{"compound": "non-crystalline Ga₂O₃", "system": "O atom (bonded to 3 Ga; 2.73 Å from the defect) at interstitial H (charge -1; as H on metal; nearest metals Ga at 1.6 Å, Ga at 2.2 Å, Ga at 2.5 Å, Ga at 2.6 Å and Ga at 3.2 Å)", "method": "r2SCAN meta-GGA", "remark": "such values missed their lab check; a learned potential made the glass; usually not the lowest form at this charge; includes a lasting rearrangement of the glass", "¹⁷O quadrupolar coupling constant C_Q [MHz]": 3.38, "η_Q": 0.73}
{"compound": "zirconium monosilicide", "space_group": "Cmcm", "system": "Zr_Si–V_Si defect complex", "method": "RPBE + transition-state theory with r2SCAN vibrations", "remark": "the same calculation in r2SCAN missed its lab check on diffusion in compounds", "log10 D_d ∥ c (defect diffusivity in cm²/s, T = 300 °C)": -22.3}
{"compound": "gas-phase reaction BMe3 + NH3 → BMe2(NH2) + CH4", "method": "PBE0-D3(BJ)", "imaginary frequency of the transition state (absolute value) [cm^-1]": 1403, "R_TS(N-H) for bond breaking [Å]": 1.322, "R_TS(B-C) for bond breaking [Å]": 1.868, "interatomic distance between carbon and hydrogen in the transition state, for the bond that forms [Å]": 1.368, "interatomic distance between boron and nitrogen in the transition state, for the bond that forms [Å]": 1.589}
{"compound": "*Al(CH₃)₂Cl₂ + *RuCl(CO)₃ → *Ru(CH₃)Cl(CO)₃ + *Al(CH₃)Cl₂ on Al-terminated RuAl(100)", "method": "optB88-vdW//rev-vdW-DF2", "remark": "the same calculation in rev-vdW-DF2 missed its lab check", "activation barrier with respect to the separately adsorbed reactants [eV]": 1.81}
{"compound": "non-crystalline Al₂O₃ with 7.2 surface OH groups per square nanometer", "system": "reaction O-[C4H12NSi]* + Hf(NMe2)4 → O-Hf(NMe2)3* + [C4H12NSi]NMe2 (Hf(NMe2)4 = tetrakis(dimethylamido)hafnium) at a full inhibitor layer of bis(dimethylamino)dimethylsilane (bound by SiMe2(NMe2)2 + H* → SiC4H12N* + C2H7N; 1.8 per nm²), less one molecule per cell,, cell footprint 1.11 nm²", "method": "rev-vdW-DF2//r2SCAN+rVV10", "remark": "not checked against measurements; crowded by its periodic images; from a constrained structure, not a true saddle; one patch of a glass that a learned potential made; the slab has a lower form", "energy barrier with respect to the adsorbed state [eV]": 1.69}
{"compound": "the aqueous cleavage of the Si-O bond of Si(OH)3-OH by HF2⁻", "system": "1 further explicit water, etchant at 1 mol/L, associative path", "method": "r2SCAN-D4/SMD//B3LYP-D4", "remark": "this method missed its lab check; with so few waters the separated reactants lie too high, so the etchant seems too reactive", "G(reactant complex) − G(separated reactants) at 25 °C [kJ/mol]": -2.1, "Gibbs free energy of the first transition state (Si-F bond formation) relative to the separated reactants at 25 °C [kJ/mol]": 36.3, "free energy of the adduct intermediate relative to the isolated reactants at 25 °C [kJ/mol]": 17.3, "ΔG(TS2, Si–O cleavage + H transfer) vs. separated reactants at 25 °C [kJ/mol]": 19.8, "ΔG(separated reactants → product complex) at 25 °C [kJ/mol]": -11.8}
{"compound": "yttrium–gallium co-doped tetragonal Hf₀.₅Zr₀.₅O₂ (P42/nmc), on 3.12% and 3.12% of cation sites respectively, with 1.56% of O sites vacant as compensation", "system": "σ = 0, single SQS configuration, Hf₁₅Zr₁₅YGaO₆₃", "method": "DFT-LDA", "remark": "not checked against measurements", "smallest pseudocubic lattice constant [Å]": 5.021, "intermediate pseudocubic lattice constant [Å]": 5.025, "largest of the three pseudocubic cell lengths [Å]": 5.098}
{"compound": "amorphous InGaZnO4", "system": "O atom (bonded to 4 In; 3.21 Å from the defect) at an O vacancy holding one H (charge +1; as H on metal; the missing O was bonded to 1 In and 2 Zn; nearest metals Zn at 2.0 Å, In at 2.1 Å, Zn at 2.3 Å, Ga at 2.8 Å and Ga at 3.0 Å)", "method": "r2SCAN meta-GGA", "remark": "not checked against measurements; a learned potential made the glass; without the cell's charged background, about 0.2 eV higher per unit of positive charge; with the core hole its sign may differ", "initial-state ΔBE(O 1s) vs. the O mean in the defect-free film [eV]": 0.07, "ΔE_B(O 1s, initial state) with respect to the same site in the defect-free cell [eV]": 0.07}
{"compound": "single H atom bound to the Ni/Si-terminated NiSi(111) slab already carrying 13.0 extra Si adatoms per nm²", "system": "1.54 nm² of surface per periodic cell", "method": "rev-vdW-DF2", "remark": "this method missed its lab check on clean surfaces; the search may have missed a lower arrangement of the layer; the clean surface's cell may differ in width", "shift in adsorption energy vs. the clean surface (positive if weaker) [eV]": 0.04}
{"compound": "the fcc Ir(111) / 4 atomic planes of rock-salt TiN(001) / fcc Ir(111) junction", "system": "listed from the bottom up, matched at 16:11:16 surface cells, strained by up to 2.4%, each crystal's close-packed rows turned from the last one's by 4° then 4°, the two leads aligned", "method": "DFT (PBEsol)", "remark": "the same calculation in r2SCAN missed its lab check; an idealized interface; a lower structure may exist", "interfacial adhesion energy of the top Ir on TiN [J m-2]": 2.11}
{"compound": "interstitial N₂ in amorphous In-Zn-O (In:Zn = 1:1)", "system": "avg. of sites next to voids, E_C − E_F = 0, ref. N₂(g)", "method": "HSE06 hybrid DFT", "remark": "a learned potential made the glass; not checked against measurements; without dispersion", "defect formation energy, q = 0 [eV]": 1.77}
{"compound": "cyclo-CCCH₂CHCCCHCH₂ adsorbed on Ir(211)", "method": "RPBE//rev-vdW-DF2", "remark": "the same calculation in rev-vdW-DF2 missed its lab check", "formation energy (reference species: CH₄(g), H₂(g)) [eV]": 10.45}
{"compound": "shorted SrRuO₃(001)/PbTiO₃(001)/SrRuO₃(001) MFM stack (tetragonal P4mm ferroelectric, RuO₂ electrode termination)", "system": "17 cation planes thick, ending in PbO, cubic perovskite SrRuO3 strained to fit the film, abrupt single-domain model, with Sr in place of all the outermost cations at its top interface, polarized away from the top interface", "method": "TASK on r2SCAN+rVV10 geometries", "remark": "the same calculation in HSE06 missed its lab check; sensitive to spin; a band edge is near the Fermi level in r2SCAN+rVV10, so carriers may spill into the film", "electron barrier Φ_e at the interface with negative bound polarization charge [eV]": 1.95, "Φ_n (P pointing toward the interface) [eV]": 0.31, "hole barrier Φ_h at the interface with negative bound polarization charge [eV]": 0.51, "p-type SBH (polarization into the interface) [eV]": 2.15}
{"compound": "NH3 adsorbed on Ru(0001) precovered with 1.3 dmpd per nm²", "system": "1.59 nm² cell, dmpd: 2,4-dimethylpentadienyl", "method": "RPBE//rev-vdW-DF2", "remark": "the same calculation in rev-vdW-DF2 missed its lab check on clean surfaces; the clean surface's cell may differ in width", "shift in adsorption energy vs. the clean surface (positive if weaker) [eV]": 0.35}
{"compound": "bare (110)-oriented molybdenum surface", "system": "ordered monolayer of the phosphonic acid C10H6F17O3P (R-PO(OH)2 → RPO3* + H2, R = 1H,1H,2H,2H-perfluorodecyl), molecules packed at 3.58 per nm², 1 to a cell", "method": "BEEF-vdW on rev-vdW-DF2 geometries", "remark": "not checked against measurements", "average reaction energy per adsorbate (uncoated surface and gas as reference, negative = favourable) [eV]": -3.76, "bare-surface work function Φ_0 [eV]": 4.79}
{"compound": "otherwise H-covered Si(001)-2×1, with one P atom just under the site", "system": "reaction SiHCl3(g) → SiHCl2* + Cl* (dissociative adsorption) at the two atoms of one dimer (bare Si and bare Si), 2.36 nm² cell", "method": "transition-state theory on r2SCAN+rVV10", "remark": "this method missed its lab check on barriers", "log10 of the rate constant in s⁻¹ from the adsorbed state at 800 °C": 10.2, "log10 of the rate constant in s⁻¹ from the adsorbed state at 1000 °C": 10.4}